| compound | case | functional | remark | absolute IR intensity A per cell (E-field perpendicular to the surface) [km/mol] |
|---|---|---|---|---|
| α-cristobalite SiO2(101) with 4.9 single silanols per nm² | band of the torsion of CH3 bonded to C (mixed with the skeletal bend at N bonded to two C and Si; rock of CH3 bonded to C; one mode per cell) at the reacting site after the step O-SiMe3* + SiH2(NEt2)2 → O-SiH2(NEt2)* + SiMe3(NEt2) (earlier: SiMe3(NMe2) binds at O-H and loses NMe2 as HNMe2), 1.6 nm² cell | rev-vdW-DF2 | not checked against measurements; the product may have lower forms; less sure, as it couples to atoms that were held | 0.2 |